r2SCAN gives C at the Σ19 (331)[1-10] symmetric tilt grain boundary in fcc Cu (interstitial, 0.9 solute atoms per nm²) a minimum C-Cu internuclear distance of 2.04 Å, a Bader charge on the carbon solute of -1.03 e and a solute-induced expansion normal to the boundary (relative to the clean boundary) of 0.04 Å.